Simulation summary

- sodium aurate in Cmcm, No. 63: SCAN+rVV10 theoretical minimum vertical band gap 2.212 eV
- TaNb₂W₈(100) surface in C2/m, No. 12, 7.8 Å film: PBEsol surface energy 3.6 J/m²
- Mo₂CoRh₃Cu₂ in C222, No. 21: SevenNet-l3i5 (machine-learned potential) ΔEf -0.1 eV/atom
- MgCdZnTe₃(010) surface in Imm2, No. 44, 4.5 Å film: LDA CBM depth below vacuum 3.4 eV
- PtAuBi₂ in R3̄m, No. 166, neutral point defect Vac_Bi, 28-atom cell: r²SCAN average outward movement of the atoms coordinating the defect site -0.839 Å, maximum atomic displacement in the host lattice 1.021 Å
- B2 MoW in Pm3̄m, No. 221: r²SCAN volume per atom 16 Å³/atom
- CdCl2-type cobaltous chloride in R3̄m, No. 166, free-standing 2D crystal, 2 layers: mTASK magnetic moment 1.0 μB/atom
- CdCu₅As₂S₆Se₂ in P1, No. 1, middle pair: HSE06 N(E) within ~0.4 eV of EF 0.191 states/eV per atom
- Sc3Zr2Co2 in C2/m, (001) surface, 14.9 Å film: PBEsol surface energy 1.6 J/m²
- TiV₃(010) surface in Cmcm, No. 63, 8.6 Å film: r²SCAN average nearest-neighbor distance 2.473 Å, vertical distance between the film's topmost and bottommost nuclei 6.425 Å, shortest nearest-neighbor distance 2.390 Å
- Zr4NiGa in P4/mcc: r²SCAN N(E) within ~0.4 eV of EF 1.161 states/eV per atom, C11 165.2 GPa, C12 109.1 GPa, C13 86.24 GPa, C33 153.2 GPa, C44 24.51 GPa
- TaNi in P4/nmm, No. 129: OFR2 N(E) within ~0.4 eV of EF 0.543 states/eV per atom
- Rh₃AuZn₄ in Pmmm, No. 47, point defect Ag_Au, 1 in 4: r²SCAN a-axis length 3.101 Å, unit-cell edge length b 4.212 Å, c 8.426 Å, average distance from the impurity site to the 14 nearest atoms 2.802 Å, relative change in volume per atom -0.091 %
- Y₃ScIn₄N₈ in Cm, No. 8, neutral point defect Oᵢ, 32-atom cell: r²SCAN maximum atomic displacement in the host lattice 0.585 Å
- Ta₃B₂, (101) slab, about 9 Å thick, with Hf for the outermost Ta: r²SCAN electron work function 3.6 eV
- americium trichloride(0001) surface in P6₃/m, No. 176, 6.2 Å film: PBEsol+U magnetic moment 1.5 μB/atom
- Mg₃Ag₂Al₇ in R3̄m, No. 166, point defect Ge_Al (7-fold site), 1 in 28: r2SCAN+SOC (remark: doubtful) N(E) within ~0.4 eV of EF 0.313 states/eV per atom
- ZrTi₂Nb₆(100) surface in C2/m, No. 12, 9.6 Å film: WC N(E) within ~0.2 eV of EF 1.390 states/eV per atom
- SrNiGe2 in Cmmm, (100) surface, 6.2 Å film: HSEsol electron work function 3.8 eV
- Sc₆SiAs₂Se₃ in C2/m, No. 12, neutral point defect Vac_Se (site 1 of 2), 36-atom cell, from the pure elements: HSE06 (remark: doubtful: it includes the strain energy of another functional's geometry) E_form 4.3 eV
- VNCl4 in P-1, C substituting for N, 1 in 6: rVV10 (remark: doubtful: differences from other cells or methods may come from unequal k-meshes, smearings or other settings) maximum local spin moment 0.382 μ_B
- In₅NAs₃Sb(112̄0) surface in R3m, No. 160, 4.2 Å film: PBEsol CBM depth below vacuum 3.8 eV
- Hf₃Zr₂S₅Se₅ in Cm, No. 8: r2SCAN+D3(BJ) volume per atom 24 Å³/atom
- hexagonal chromium heminitride, point defect As_N (site 1 of 2), 16.7% As: HSE06 N(E) within ~0.4 eV of EF 0.479 states/eV per atom
- Y₅MoWS₁₂ in C2, No. 5: r²SCAN spin polarisation of the electronic states near the Fermi level 64.22 %, maximum local spin moment 0.791 μ_B
- rocksaline MgMoN₂: DD-r2SCANH theoretical largest Eg near the Fermi energy 1.242 eV, theoretical HOMO-LUMO gap 1.242 eV
- cesium hexafluorotitanate(IV) in Fm3̄m, No. 225, (110)-oriented surface, 6.4 Å film: HSE06 ionization energy 9.6 eV
- ScSe₂ in P1̄, No. 2, free-standing 2D crystal, 2 layers: SCAN+rVV10 orientationally averaged effective hole mass (harmonic average) 1.221 m₀
- NaAgCl₆ in P1̄, No. 2, neutral point defect Vac_Cl (3-fold site), 32-atom cell: HSE06+D3(BJ) theoretical largest Eg near the Fermi energy 2.069 eV, theoretical HOMO-LUMO gap 1.349 eV, total spin moment per cell 1 μ_B, maximum local spin moment 0.352 μ_B
- Ti₂CoNiSi₂(010) surface in Pmc2₁, No. 26, 20.7 Å film: MACE-MPA-0 (machine-learned potential) surface energy 2.6 J/m²
- Zr₂TaSe₆ in R3̄, No. 148: LDA (remark: doubtful: it includes the strain energy of another functional's geometry) ΔEf -1.1 eV/atom
- Ta₆WMo in I4/mmm, No. 139, neutral point defect Mo_W, 32-atom cell: HSE06 N(E) within ~0.4 eV of EF 0.898 states/eV per atom